Computed values

## amorphous InGaZnO4 (a-InGaZnO4), O atom (bonded to 3 In and 1 Ga; 3.08 Å from the defect) at an O vacancy (charge 0; the missing O was bonded to 1 In, 1 Ga and 1 Zn; nearest metals Ga at 1.8 Å, In at 2.1 Å, Zn at 2.4 Å, Ga at 2.8 Å and Ga at 3.2 Å)
DFT (r2SCAN) results
remark: such values missed their lab check; a learned potential made the glass; it may ionize in a larger cell
¹⁷O quadrupolar coupling constant C_Q: -1.13 MHz
asymmetry parameter η of the electric field gradient tensor: 0.74